Calculated properties

At the GGA-PBEsol level, hexagonal SrCuSn (P63/mmc) (remark: without LO-TO splitting) shows a highest phonon wavenumber at q = 0 (without LO–TO splitting) of 204 1/cm.
According to GGA-PBEsol, orthorhombic TaWRu4 (Cmmm) has a theoretical Eg of 0.0 eV.
At the r²SCAN level, tetragonal In4PSb3 (P-4m2) (remark: without LO-TO splitting) shows a highest phonon wavenumber at q = 0 (without LO–TO splitting) of 274 1/cm.
At the rSCAN level, tetragonal BaMg2In2 (I4/mmm) (remark: doubtful: it includes the strain energy of another functional's geometry) shows a heat of formation of -0.4 eV per atom.
At the r²SCAN level, tetragonal CaIrGe3 (I4mm) shows a DOS within ~0.2 eV of EF of 0.331 states/eV per atom, a direction-averaged Drude plasma frequency of 4.196 eV, a Drude ħω_p (ab-plane component) of 3.789 eV, an intraband plasma frequency ωp (E ∥ c) of 4.909 eV, a direction-averaged ρλ of 19.05 10⁻¹⁶ Ω m² and a basal-plane ρλ of 23.99 10⁻¹⁶ Ω m².
At the TM level, Zr2VAl3 (R-3m) shows a theoretical Eg of 0.0 eV.
According to r²SCAN, YSc3S8 (P1) has a minimum optical phonon frequency ω_min at the Γ point (imaginary modes negative) of 93.82 1/cm, a direction-averaged optical dielectric constant of 7.547 and a long-wavelength index of refraction (isotropic average) of 2.747.
At the HSE level, monoclinic In2AlSb3 (Cm) shows a DOS within ~0.2 eV of EF of 0.353 states/eV per atom.
According to revM11, orthorhombic Cd2PtO4 (Pbam) (using the Ca2PtO4 cell parameters) has a theoretical lowest direct band-gap energy E_dir of 7.817 eV.
At the HSE level, orthorhombic Zr2TaNbGe2 (Immm) (remark: without LO-TO splitting) shows a highest phonon wavenumber at q = 0 (without LO–TO splitting) of 276 1/cm.
According to GGA-PBEsol, tetragonal SrGeN2 (I-42d) has a total (electronic + ionic) dielectric constant of 15.
According to r²SCAN, beta″-MgAl3 has an EPC constant λ of 0.390 and an electronic mean free path at room temperature of 19.44 nm.
At the MACE-MPA-0 (machine-learned potential) level, tetragonal LaZn2Al2 (P4/mmm) shows a GH of 44.92 GPa, a VRH Young's modulus of 109.4 GPa, an elastic modulus C11 of 109.0 GPa, an elastic modulus C12 of 31.78 GPa, an elastic modulus C13 of 45.31 GPa and an elastic modulus C33 of 121.3 GPa.
At the GGA-PBEsol level, Pb2HgS3 (C2/m) shows a heat of formation of -0.4 eV per atom.
At the HSE level, tetragonal Co2B (dicobalt boride) (I4/mcm) (+1.6% (001) biaxial strain) shows a theoretical Eg of 0.0 eV. Experimentally, unstrained Co2B (I4/mcm) has a band gap of 0 eV (a metal, no gap).
According to LDA, NbVRu2 (P4/mmm) has a DOS within ~0.2 eV of EF of 1.529 states/eV per atom and an average Fermi velocity of 3.345 10⁵ m/s.